crystal & space group & case & method & result \\
\hline
Cu$_2$ZnGeTe$_2$Se$_2$ & No. 5 & - & r2SCAN+rVV10 & shear modulus of elasticity 28 GPa; elastic modulus 73 GPa \\
iron aluminum silicide (Fe$_8$Al$_2$Si) & No. 12 & - & r²SCAN & cell volume per atom 12 Å3/atom \\
copper titanium molybdenum oxide (Cu$_{15}$TiMo$_8$O$_{32}$) & No. 1 & - & r²SCAN & formation energy per atom -1.4 eV per atom \\
zinc aluminum oxide (ZnAl$_{10}$O$_{16}$) & No. 160 & - & HSE06 & calculated energy gap 6.5 eV \\
Nd3Sb2Se & Immm & - & r2SCAN+rVV10 & shear modulus of elasticity 40 GPa; elastic modulus 101 GPa \\
Ca$_2$LaIr intermetallic & No. 63 & (041) surface plane & r2SCAN+rVV10 & work function φ 2.9 eV \\
platinum bismuth selenide (Pt$_3$Bi$_2$Se$_2$) & No. 12 & - & r²SCAN & cell volume per atom 23 Å3/atom \\
Mn5Al & Cmmm & (010) surface & r²SCAN & surface energy 1.9 J/m^2 \\